Calculated properties

Within hybrid DFT (HSE06), Ir at the Ge position in thortveitite-type Sc2Ge2O7 (C2/m) (substituted fraction x = 1/6) (remark: doubtful: the cell isn't fully relaxed) is found to have an energy of substitution of 5.37 eV.

Within MACE-MPA-0 (machine-learned potential), CdNa2GeO4 (I-4) is found to have a second-order elastic constant C44 of 38.57 GPa, a Voigt-Reuss-Hill Poisson ratio ν_VRH of 0.344, a longitudinal wave speed cL in a polycrystal of 4.778 km s⁻¹, a transverse acoustic velocity vT in polycrystalline form of 2.327 km s⁻¹ and a Debye temperature ΘD from the average sound velocity of 314.4 K.

A neutral O-site vacancy (site 2 of 3) in a sheet of As2O3 (20 atoms/cell) was studied in TASK, where its EA equals 1.71 eV.

Sc substituting for Gd (site 1 of 3) in monoclinic Gd2O3 (C2/m) (16.7% Sc) was studied in DFT (PBEsol), where its a-axis lattice constant equals 13.77 Å, its b-axis length equals 3.510 Å, its unit-cell edge length c equals 8.606 Å, its ⟨dNN⟩ (dopant site, 7-fold coordination) equals 2.391 Å and its ΔV/V (per-atom volumes) equals -3.600 %.

Within DFT (r2SCAN), Sc2LaO4 (I4_1/amd) is found to have an a-axis lattice constant of 6.564 Å and a unit-cell edge length c of 9.294 Å.

Neutral interstitial Si in Ir4Y2GeSi3 (P-4m2) (30-atom supercell, elemental reference states) was studied in DFT (LDA) (remark: doubtful: it includes the strain energy of another functional's geometry), where its formation enthalpy equals 1.48 eV.

Within DFT (PBEsol), Cu3P2O8 (R3) (remark: not the ground state) is found to have a calculated widest gap in the density of states around EF of 2.351 eV and a calculated occupied-unoccupied gap of 0.279 eV.

Within DFT (PBEsol), the (110) surface of Ru (Fm-3m) (16.0 Å film) is found to have a specific surface energy of 3.18 J/m².

Within PET-OMat-S (machine-learned potential), GaZn3Y3La (R3m) is found to have an enthalpy of formation of -0.41 eV per atom.

Within hybrid DFT (HSE06), Pt8Ru (I4/mmm) is found to have a density of states within about 0.4 eV of the Fermi energy of 1.072 states/eV per atom.

Within hybrid DFT (HSE06), a neutral Cd-site vacancy (site 2 of 2) in ZnHgCd2S4 (P1) (32-atom supercell, elemental reference states) (remark: doubtful: it includes the strain energy of another functional's geometry) is found to have a formation enthalpy of 5.09 eV.

Within BEEF-vdW, Rb at the Ba position in GaPt6Ba2Ge (R-3m) (substituted fraction x = 1/6) is found to have a density of states within about 0.4 eV of the Fermi energy of 0.393 states/eV per atom.

Sb3Se4 (R-3m) was studied in DFT (LDA), where its enthalpy of formation equals -0.16 eV per atom.

The (10-10) surface of Ag3Au2La3 (P-62m) (12.9 Å thick film) was studied in optPBE-vdW (remark: doubtful), where its density of states within about 0.2 eV of the Fermi energy equals 0.961 states/eV per atom.

Al at the Fe position (site 2 of 4) in Fe8Nb3Ta (R3m) (substituted fraction x = 1/32) was studied in DFT (PBEsol), where its energy of substitution equals -0.52 eV.

Ga2GeO5 (Cmcm) was studied in DFT (r2SCAN), where its enthalpy of formation equals -1.93 eV per atom.

Within r²SCAN+rVV10, a freestanding sheet of WTe2 (P-6m2) (3L) (remark: doubtful) is found to have an ionization energy of 4.89 eV.

CoFe2B2 (P4/mbm) was studied in DFT (r2SCAN), where its calculated band gap equals 0.00 eV.

Within HISS, Mn8Be6Si6O24SeS (P23) (remark: not the ground state) is found to have a bulk modulus B of 128 GPa.

Within BEEF-vdW, Au at the Ag position in Al3Cu4Ag (Pmma) (substituted fraction x = 1/4) is found to have a density of states within about 0.4 eV of the Fermi energy of 0.236 states/eV per atom.

A neutral Gd-site vacancy in Gd2CaO4 (Fd-3m) (28 atoms/cell) was studied in PBE0 (remark: doubtful: the k-mesh, or the interpolation on it, may be too coarse), where its calculated occupied-unoccupied gap equals 0.357 eV.

Bi3Ga2AlCd3Te3 (Cm) was studied in DFT (PBEsol), where its atomic volume equals 32.9 Å³ per atom.

RuFeSrO6 (P312) was studied in hybrid DFT (HSE06) (remark: doubtful), where its total magnetic moment per atom equals 0.00 μB/atom.

Within hybrid DFT (HSE06), the (010) surface of Pd2AsTe (P21/c) (16.1 Å film) is found to have a density of states within about 0.2 eV of the Fermi energy of 0.377 states/eV per atom.